| formula | space group | theory | remark | energy of mixing from MgInAlSe4 and MgInAlS4 in the I-4 structure [meV/atom] |
|---|---|---|---|---|
| MgInAlSe$_2$S$_2$ | C2 | HSE03 | doubtful: it includes the strain energy of another functional's geometry | 2.897 |